Calculated properties

- Co3NiSi8 (Pm-3m): r2SCAN meta-GGA superconducting transition temperature for μ* = 0.10 0.13 K, superconducting transition temperature for μ* = 0.16 0.00 K